cyclo[CHCHCHCHCHCHCHCH] on the Al/Cu-terminated η2-CuAl(001) surface (b < c < a setting) was studied in detailed balance with unit sticking on rev-vdW-DF2 (remark: this method missed its lab check on binding energies), where its lg(k_des/s⁻¹) at T = 200 °C equals -8.2, its lg(k_des/s⁻¹) at T = 300 °C equals -3.7 and its lg(k_des/s⁻¹) at T = 400 °C equals -0.5.
The band of the bend of OH bonded to three La (mixed with the antisymmetric La-O stretch of OH bonded to three La; the 5th highest in wavenumber of 6 such; 6 modes per cell) on hydroxylated hexagonal La2O3(0001) surface with 10.0 OH/nm² (simulation cell of 1.2 nm²) was studied in r2SCAN+rVV10 (remark: such values missed their lab check in r2SCAN+rVV10; one of several forms of this termination), where its minimum harmonic wavenumber among the band's modes equals 463 cm⁻¹, its harmonic wave number of the uppermost mode in the band equals 557 cm⁻¹, its ν̃_harm (E ⊥ surface) equals 522 cm⁻¹ and its harmonic wavenumber for an electric field parallel to the surface equals 515 cm⁻¹.